Computed values

At the r2SCAN+rVV10 level, GdTeI (Pmmn, No. 59) shows a conduction-band effective mass of 1.80 m_e.
At the r²SCAN level, Pb4VO5(BO3) (P21/c, No. 14) shows a cell volume per atom of 15.9 A^3/atom.
According to r2SCAN+rVV10, Rb2Mg2S3 (C2/m, No. 12) has a mean Bader atomic volume of rubidium of 28.6 Å^3, a mean Bader atomic volume of magnesium of 6.3 Å^3 and a mean Bader atomic volume of sulfur of 40.0 Å^3.
At the r²SCAN level, ordered Sr0.5Ca0.5Zn (Amm2, No. 38) shows an ω_p of 4.57 eV, a square root of the mean-square Fermi velocity of 5.48 ×10⁵ m/s, a resistivity–mean free path product (ρλ) of 14.0 ×10⁻¹⁶ Ω m², a min. plasma freq. of 3.06 eV, a highest plasma frequency ω_p in any direction of 5.65 eV and an electrical resistivity times electron mean free path (ρ·λ) for transport along the best axis of 9.69 ×10⁻¹⁶ Ω m².
According to r²SCAN, Mg5Rh2Au (Pbam, No. 55) has an optical dielectric constant (real part, 633 nm) of -2.9 and an imaginary part of the dielectric constant at a wavelength of 633 nm of 14.
At the r2SCAN+rVV10 level, OsI2F2 (Cmmm, No. 65) shows a density of states effective mass for electrons of 3.9 m_e, an effective DOS N_c (T = 300 K) of 1.9e+20 cm⁻³, a gap to the next-higher conduction band in the same spin channel of 0.17 eV, an effective mass (holes) of 0.65 m_e, a m_dh* of 0.64 m_e and a 300 K effective density of valence-band states N_V of 1.3e+19 cm⁻³.
At the r²SCAN level, La2ZnGa (P4/mmm, No. 123) shows a Ga 4s electron count per atom (filled states) of 1.2, an occupied Ga 4s band center relative to the Fermi level of -5.79 eV, a Ga 4p electron count per atom (filled states) of 2.1 and an occupied Ga 4p band center relative to the Fermi level of -1.29 eV.
According to r²SCAN, BiScIn2O6 (R3, No. 146) has a density of states effective mass for electrons of 1.5 m_e, an effective DOS N_c (T = 300 K) of 4.8e+19 cm⁻³, an energy distance from the lowest conduction band to the next of 0.92 eV, an effective mass (holes) of 4.0 m_e, a m_dh* of 12 m_e and a 300 K effective density of valence-band states N_V of 1.1e+21 cm⁻³.